{"compound": "MgAg₂Al", "space_group": "Fm-3m", "method": "rev-vdW-DF2", "remark": "doubtful: it includes the strain energy of another functional's geometry", "enthalpy of formation [eV per atom]": -0.2}
{"compound": "Nb₂WMoS₈", "space_group": "Pmm2", "system": "P-for-S substitution (next to 1 Nb and 2 W), 1/16 substitution", "method": "r2SCAN+D3(BJ)", "N(E) within ~0.4 eV of EF [states/eV per atom]": 0.443}
{"compound": "ZrTi₂N₃", "space_group": "Immm", "method": "DFT-PBE", "cell length a [Å]": 3.090, "b-axis lattice constant [Å]": 4.395, "c-axis length [Å]": 9.282, "D_calc [g cm⁻³]": 6.032, "mean nearest-neighbor separation [Å]": 2.142, "separation of the closest pair of atoms [Å]": 2.114}
{"compound": "(0 1 0) ZrTiSiGe surface", "space_group": "P2₁/m", "system": "5.6 Å thick film", "method": "DFT-PBE", "remark": "doubtful", "N(E) within ~0.2 eV of EF [states/eV per atom]": 0.405}
{"compound": "Ga₃AlAs₂N₂", "space_group": "Pm", "method": "DFT-PBE", "remark": "doubtful: it includes the strain energy of another functional's geometry", "Ga₃AlN₄–Ga₃AlAs₄ mixing energy (Pm endmembers as reference) [meV atom⁻¹]": 226.4}
{"compound": "VMoB₄", "space_group": "Pmmm", "system": "W-for-vanadium substitution, 1/4 substitution", "method": "DFT-PBE", "N(E) within ~0.4 eV of EF [states/eV per atom]": 0.465}
{"compound": "ZrSn₂PtSe₈", "space_group": "P2/m", "system": "sheet, 1L nanosheet", "method": "r2SCAN+D3(BJ)", "mean nearest-neighbor separation [Å]": 2.599, "height difference Δz between the highest and lowest atoms [Å]": 3.211, "cell length a [Å]": 6.586, "b-axis lattice constant [Å]": 7.475}
{"compound": "(11-20) ordered InP₀.₅As₀.₅ surface", "space_group": "P3m1", "system": "6.3 Å thick film", "method": "DFT-PBE", "electron affinity [eV]": 4.1}
{"compound": "Ba3SrH6N2Se12", "space_group": "P-6", "method": "DFT-PBE", "highest phonon frequency at q = 0 for the cell used in the calculation [cm^-1]": 2259}
{"compound": "(1 1 0) PbGe surface", "space_group": "F-43m", "system": "6.8 Å thick film", "method": "DFT-PBEsol", "N(E) within ~0.2 eV of EF [states/eV per atom]": 0.431}
{"compound": "zinc-blende CdTe", "space_group": "F-43m", "system": "(110) surface, 11.5 Å film", "method": "PET-OMat-S (machine-learned potential)", "E_surf [J/m2]": 0.2}
{"compound": "SrGa₂Al₂", "space_group": "Imm2", "system": "neutral Sr-on-Al antisite (5-fold site), 25-atom cell, chemical potentials of the pure elements", "method": "DFT-PBEsol", "defect formation energy [eV]": 1.9}